Computed values

We ran r²SCAN on Na2Pb2Ge2O7 (space group P-3) and found that its E_form is -1.73 eV per atom.
When AlOF (space group Pmmn) is calculated with r2SCAN+rVV10, the mean atomic volume is 9.7 Å3/atom.
When AlIrTaLi (space group F-43m) is calculated with PBE, the mean atomic volume is 14.6 Å3/atom.
When Ni3Fe3H2 (space group Cmmm) is calculated with r²SCAN, the largest atomic magnetic moment is 3.10 Bohr magnetons, the saturation magnetization is 1.67 T, the spin polarization ratio at the Fermi energy (absolute value) is 46 % and the energy advantage of parallel spin alignment over the best alternative arrangement is 82 meV per magnetic atom.
When GaFeMn (space group P-3m1) is calculated with PBE, the total magnetic moment per atom is 0.13 μB per atom.
When GdU4N5 (space group P21/m) is calculated with r²SCAN, the ρ is 13.17 g cm⁻³, the energy relative to competing phases is 13 meV/atom, the cohesive energy of the solid is 6.54 eV per atom and the N(E_F) is 0.58 per eV per atom.
When cubic TiS2 (space group Fd-3m) is calculated with HSE06, the calculated energy gap is 0.24 eV. In experiments on TiS2 (C6, P-3m1), the optical gap is 0.7 eV (298 K, Ti1+xS2, x near 0).
When Co3MnMgSc (space group R3m) is calculated with r²SCAN, the E_AFM − E_FM at the same geometry is 77.9 meV per magnetic atom, the change in E_AFM − E_FM per 1% volume expansion is -1.14 meV per magnetic atom, the volume change on going from antiparallel to parallel spin order is -0.78 % and the FM/AFM ratio of local magnetic moment magnitudes is 1.05.
We ran r2SCAN+rVV10 on CsBaBr3 (space group Cmcm) and found that its E_form is -2.30 eV per atom.
We ran PBE on Sr4H2O3 (space group P-3m1) (no spin) and found that its E_form is -1.91 eV per atom.
We ran PBEsol+DMFT at 600 K with a fixed double counting, paramagnetic on Ni4V3Sb4 (space group P-43m) (double counting: fixed, kelvin: 600) and found that its paramagnetic DMFT band gap is 0.0 eV, its mass renormalisation factor within DMFT is 2.1, its linear specific-heat coefficient γ (DMFT, per f.u.) is 138.5 mJ/(mol K²), its largest long-lived local moment along one axis in paramagnetic DMFT is 1.3 Bohr magnetons and its largest DMFT instantaneous on-site magnetic moment (z component) is 2.26 Bohr magnetons.
When SiAs2 (space group Pnnm) is calculated with r2SCAN+rVV10, the total magnetic moment per atom is 0.00 μB per atom.